Formula, Space group, Case, Functional, Remark, Result
amorphous In-Ga-Zn oxide (In:Ga:Zn = 10:1:1), -, "In atom (bonded to 4 O; 2.98 Å from the defect) at an O vacancy (charge +2; the missing O was bonded to 3 In; nearest metals In at 2.3 Å, In at 2.5 Å, In at 3.0 Å, In at 3.2 Å and In at 3.5 Å)", HSE06 on r2SCAN geometries, "such values missed their lab check, which had only other elements; a learned potential made the glass; the sign means little, as η is near 1", quadrupole coupling C_Q of ¹¹⁵In -235 MHz
amorphous In-Ga-Zn-O (In:Ga:Zn = 2:1:1), -, "Ga atom (with a share of the trapped electrons; neighbours O at 1.84, 1.87 and 1.93 Å; nearest metal In at 2.81 Å; 1.62 Å from the defect) at an O vacancy (charge 0; the missing O was bonded to 2 In and 1 Ga; nearest metals Ga at 1.6 Å, In at 1.9 Å, In at 2.6 Å, Zn at 2.7 Å and Zn at 2.9 Å)", LAK ΔSCF on r2SCAN geometries, not checked against measurements; a learned potential made the glass, core-level Ga 2p binding-energy shift (relative to its element's mean in the defect-free film) -0.58 eV
gaseous HCOOMe, -, name: methyl formate, ωB97X-D3(BJ), -, zero-point energy 1.704 eV; lowest harmonic wavenumber 153 cm-1; highest harmonic wavenumber 3194 cm-1
D022 Al3Hf(112) roughened by 0.5 monolayer of its own atoms on random lattice sites, -, "mean over 2 configurations, 116 Å² surface unit cell", PBEsol + SOC + Boltzmann transport, the same calculation in r2SCAN missed its lab check on pure metals, "diffuseness 1 - p of electron scattering (share of drift momentum lost, 0 if specular) 0.870; added resistivity times thickness per surface of a thick film (averaged over current directions) 23.25 μΩ cm nm; added resistivity times thickness per surface of a thick film (current along [11-1]) 26.81 μΩ cm nm; added resistivity times thickness per surface of a thick film (current along [1-10]) 19.71 μΩ cm nm"
monoclinic HfO2, P21/c, "interstitial Hf, net spin 1 μB at charge +3 and 0 μB at charge +2", HSE06 + one-dimensional multiphonon theory, "other routes probably dominate; such values missed their lab check badly, and real capture can be far faster", direct multiphonon capture cross-section at 300 K (electron capture at charge +3) 9.7e-17 cm²; direct multiphonon capture cross-section at 150 K (electron capture at charge +3) 6.8e-17 cm²; direct multiphonon capture cross-section at 450 K (electron capture at charge +3) 2.1e-16 cm²; direct multiphonon capture coefficient at 300 K (electron capture at charge +3) 9.1e-10 cm³/s; activation energy of the capture cross-section near 300 K (electron capture at charge +3) 0.04 eV
gaseous SnHMe2, -, name: hydridodimethyltin, ωB97X-D3(BJ), -, Hirshfeld charge on the Sn atom 0.34 e; Hirshfeld charge on the lone H on the central Sn -0.10 e; Hirshfeld charge on each methyl ligand -0.12 e; Hirshfeld spin population on the Sn atom 0.75; Hirshfeld spin population on the lone H on the central Sn 0.06; Hirshfeld spin population on each methyl ligand 0.09
*SiClI3 → *SiClI2 + *I on NbSi2(10-12) (Si-terminated), -, -, RPBE//rev-vdW-DF2, the surface itself rearranges, energy of the transition state relative to the gas-phase reactant 0.50 eV
*CH3CHO → *CH3CO + *H on RuAl(100) (Al-terminated), -, -, r2SCAN+rVV10//rev-vdW-DF2, not checked against measurements, reaction energy (each species adsorbed separately) 0.44 eV